Computed values

## Co2Cu (P-3m1), -2% biaxial strain in the (0001) plane
GGA-PBEsol results
mean density of states in a window of roughly ±0.2 eV centred on EF: 0.772 states/eV per atom
mean Fermi velocity ⟨vF⟩: 3.639 10⁵ m/s
spin polarization near EF: -55.92 %
largest atomic spin magnetic moment: 1.535 μ_B
direction-averaged in-plane stress σip (positive for tension): -10.41 GPa

## TaCrMo2N4 (P-6m2), -2.25% [11-20] uniaxial strain
GGA-PBEsol results
mean density of states in a window of roughly ±0.2 eV centred on EF: 0.450 states/eV per atom
energy difference ΔE with respect to the unstrained lattice: 8.267 meV atom⁻¹
uniaxial stress (tension positive): -12.66 GPa

## Au3Cu4 (Imm2)
GGA-PBEsol results
mean density of states in a window of roughly ±0.2 eV centred on EF: 0.271 states/eV per atom

## NiMn (P-6m2)
GGA-PBE results
remark: doubtful
mean density of states in a window of roughly ±0.2 eV centred on EF: 1.577 states/eV per atom
mean Fermi velocity ⟨vF⟩: 2.617 10⁵ m/s

## NbZrO4 (P-4m2)
GGA-PBEsol results
mean density of states in a window of roughly ±0.2 eV centred on EF: 0.626 states/eV per atom

## KSc3VP4 (P-43m), under biaxial strain of +2.4% in the (001) plane
DFT-LDA results
mean density of states in a window of roughly ±0.2 eV centred on EF: 1.113 states/eV per atom
energy difference ΔE with respect to the unstrained lattice: 4.578 meV atom⁻¹
direction-averaged in-plane stress σip (positive for tension): 1.235 GPa

## Sr2HfMnO6 (P4/mmm), +2.4% biaxial strain in the (001) plane
RPBE results
remark: not the ground state; doubtful
mean density of states in a window of roughly ±0.2 eV centred on EF: 0.208 states/eV per atom
spin polarization near EF: 82.56 %

## rhombohedral Sb, uniaxial ε_[0001] = +1.5%, ε⊥ = 0
GGA-PBE results
remark: doubtful: the k-mesh, or the interpolation on it, may be too coarse
mean density of states in a window of roughly ±0.2 eV centred on EF: 0.068 states/eV per atom

## ZnSnCu2O4 (I4mm)
GGA-PBE results
mean density of states in a window of roughly ±0.2 eV centred on EF: 0.331 states/eV per atom

## ZrTi2N3 (Immm), under biaxial strain of +0.5% in the (001) plane
DFT-LDA results
mean density of states in a window of roughly ±0.2 eV centred on EF: 0.426 states/eV per atom

## RuNi (P3m1)
DFT-LDA results
mean density of states in a window of roughly ±0.2 eV centred on EF: 1.343 states/eV per atom

## Os (P63/mmc), at 7.5 GPa
r²SCAN results
mean density of states in a window of roughly ±0.2 eV centred on EF: 0.556 states/eV per atom
mean Fermi velocity ⟨vF⟩: 8.387 10⁵ m/s
melting point: 3462 K
measured: Os (P63/mmc) at ambient pressure: melting point 3045 °C (approximate)

## BiRuFe2O6 (R3)
DFT-LDA results
remark: doubtful
mean density of states in a window of roughly ±0.2 eV centred on EF: 0.640 states/eV per atom
spin polarization near EF: -60.40 %
largest atomic spin magnetic moment: 3.442 μ_B

## WNbS2Se2 (P3m1), under biaxial strain of +1.6% in the (0001) plane
GFN1-xTB (tight binding) results
mean density of states in a window of roughly ±0.2 eV centred on EF: 0.796 states/eV per atom
energy difference ΔE with respect to the unstrained lattice: 4.886 meV atom⁻¹
direction-averaged in-plane stress σip (positive for tension): 2.548 GPa

## ScTaGa2As2 (F222), (100) plane strained biaxially by +1.5%, remaining dimensions unchanged
GGA-PBEsol results
mean density of states in a window of roughly ±0.2 eV centred on EF: 0.414 states/eV per atom
energy difference ΔE with respect to the unstrained lattice: 6.827 meV atom⁻¹
direction-averaged in-plane stress σip (positive for tension): 4.295 GPa

## ZrTi2TaVN5 (Imm2), -3% [001] uniaxial strain
GGA-PBE results
mean density of states in a window of roughly ±0.2 eV centred on EF: 0.520 states/eV per atom
spin polarization near EF: 18.92 %
largest atomic spin magnetic moment: 1.034 μ_B
energy difference ΔE with respect to the unstrained lattice: 11.26 meV atom⁻¹
uniaxial stress (tension positive): -11.75 GPa